Calculated properties

Crystal & Symmetry & Theory & Remark & Result \\
\hline
HfW2N3 & P2/m & GGA-PBEsol & - & mean atomic volume 11 Å3/atom \\
Bi2AlRuO6 & R3 & rSCAN & - & total magnetic moment per atom 0.1 μB/atom \\
BaB2S4 & Cc & GGA-PBEsol & doubtful & hole conductivity effective mass (directional harmonic mean) 1.416 mₑ \\
Sc4InBP6 & P3m1 & GGA-PBEsol & - & mean atomic volume 22 Å3/atom \\